Simulation summary

CaTh₃N₄ (Cmmm, No. 65), (201) surface plane
functional: r2SCAN+rVV10
work function φ: 2.32 eV

Ni₂RhP (I4̄2m, No. 121), (110) surface plane, no spin
functional: r²SCAN
work function φ: 4.99 eV